Computed values

| Compound | System | Method | Remark | ν̃_harm [cm-1] |
|---|---|---|---|---|
| Q³ α-cristobalite SiO2(101) surface (4.9 SiOH nm⁻²) | gain peak (mostly the C-H stretch of CH bonded to two C and Ru) in the infrared difference spectrum (after less before, reacting groups only, field normal to the surface, 20 cm-1 line width) of the step O-H* + RuCpEt(CO)2 → O-Ru(C5H5)(CO)2* + C2H6, 1.6 nm² cell | r2SCAN+rVV10 | such values missed their lab check in r2SCAN+rVV10; the product may have lower forms | 3244 |